A surface O atom (bonded to H and Si, and to In of the adsorbate; donating an H bond to O; 0.1 Å below the adsorbate-free surface's top heavy atom) beside intact adsorbed InI3 on α-cristobalite SiO2 (101) with silanol number α_OH = 4.9 nm⁻² (single silanols) (adsorption density 0.61 nm⁻²) was studied in HSE06 ΔSCF on r2SCAN+rVV10 geometries (remark: its lab check passed, but had no case like this), where its O 1s binding energy (referenced to the vacuum level of the adsorbate-free surface, calibrated to one measured line) equals 539.08 eV and its O 1s binding energy shift relative to the substrate peak equals 1.13 eV.

Within r2SCAN ΔSCF on r2SCAN+rVV10 geometries, a surface O atom (bonded to Hf, and to Co of the adsorbate; accepting an H bond from O; 0.1 Å below the adsorbate-free surface's top heavy atom) beside the adsorbed product of the step O-H* + CoCp2 → O-Co(C5H5)* + CpH on hydroxylated monoclinic HfO2(-111) surface (2.3 terminal OH/nm², 2.3 bridging OH/nm²) (adsorption density 0.76 nm⁻²) (remark: its lab check passed, but had no case like this; the product may have lower forms; less sure, as electrons probably drifted into a level that the hole pulls down) is found to have an O 1s binding energy (referenced to the vacuum level of the adsorbate-free surface, calibrated to one measured line) of 534.06 eV, an O 1s binding energy shift relative to the substrate peak of -1.14 eV and a final-state (screening) contribution to the O 1s binding energy shift from the substrate line of -0.22 eV.